{"compound": "LaPtGe2", "space_group": "P21/m, No. 11", "method": "vdW-DF3-opt2", "mean density of states in a window of roughly ±0.4 eV centred on E_F [states/eV per atom]": 0.391}
{"compound": "Ba4Mg5La", "space_group": "P4/mmm, No. 123", "method": "r²SCAN", "mean density of states in a window of roughly ±0.4 eV centred on E_F [states/eV per atom]": 0.939}
{"compound": "Ti6Rh7Al16", "space_group": "Fm-3m, No. 225", "system": "Co on the Rh site (site 1 of 2), 1 in 7", "method": "r²SCAN", "mean density of states in a window of roughly ±0.4 eV centred on E_F [states/eV per atom]": 0.571}
{"compound": "Rh2CoAl4", "space_group": "P4/mmm", "system": "Ag substituting for Rh (site 1 of 2), 1 in 8", "method": "HSE06", "mean density of states in a window of roughly ±0.4 eV centred on E_F [states/eV per atom]": 0.321}
{"compound": "Cu4Zn5", "space_group": "I4/mmm, No. 139", "system": "Cd on the Zn site (next to 6 Cu and 6 Zn), 1 in 15", "method": "PBEsol", "mean density of states in a window of roughly ±0.4 eV centred on E_F [states/eV per atom]": 0.238}
{"compound": "Zr2CoGa3", "space_group": "P63/mmc, No. 194", "method": "vdW-DF-cx", "mean density of states in a window of roughly ±0.4 eV centred on E_F [states/eV per atom]": 0.946}
{"compound": "B20 PdAl", "system": "Li on the Pd site, 1 in 16", "method": "r²SCAN-L", "mean density of states in a window of roughly ±0.4 eV centred on E_F [states/eV per atom]": 0.244}
{"compound": "Mn2Pt3Ni5", "space_group": "P4/mmm, No. 123", "method": "PBEsol", "mean density of states in a window of roughly ±0.4 eV centred on E_F [states/eV per atom]": 1.339, "DOS spin polarization near E_F [%]": -8.05, "G_H [GPa]": 73.85, "aggregate Young's modulus Y (VRH) [GPa]": 197.8, "elastic stiffness coefficient c11 [GPa]": 345.3, "elastic stiffness coefficient c12 [GPa]": 114.7}
{"compound": "D024 TiPt3", "space_group": "P63/mmc", "system": "Bi substituting for Pt (site 1 of 2), 1 in 24", "method": "rMS-RPBEl", "mean density of states in a window of roughly ±0.4 eV centred on E_F [states/eV per atom]": 0.578}
{"compound": "Ni4Ag3In3", "space_group": "P-3m1, No. 164", "system": "neutral interstitial C atom, 30-atom cell", "method": "TM", "mean density of states in a window of roughly ±0.4 eV centred on E_F [states/eV per atom]": 0.550}
{"compound": "Ca2IrRhGe4", "space_group": "Amm2, No. 38", "method": "HSE06", "mean density of states in a window of roughly ±0.4 eV centred on E_F [states/eV per atom]": 0.339}
{"compound": "CaIn2SnTe4", "space_group": "P2/m, No. 10", "method": "MGGAC", "mean density of states in a window of roughly ±0.4 eV centred on E_F [states/eV per atom]": 0.398}